Calculated properties

Crystal, Space group, System, Method, Calculated band gap Eg [eV], experimental value
rocksalt LiCl, Fm-3m, 5 GPa, GW (G0W0@PBE), 9.38, "LiCl (Fm-3m) at ambient pressure: band gap = 9.5 eV (approximate, exciton absorption not clearly separated, optical absorption)"
Cd2 Pb1 S3, I-4m2, -, PBEsol, 1.22, -